{"formula": "freestanding anatase-phase (I41/amd) TiO2 nanosheet with (101) faces and 2 cation layers", "case": "no adsorbates", "xc": "HSE06 on r²SCAN+rVV10 geometries", "remark": "not checked against measurements; these methods wrongly put other TiO2 phases below rutile", "ΔE vs. bulk rutile (P42/mnm) [meV per cation]": 219.0, "energy of the bulk counterpart above bulk rutile (P42/mnm) [meV per cation]": -91.7}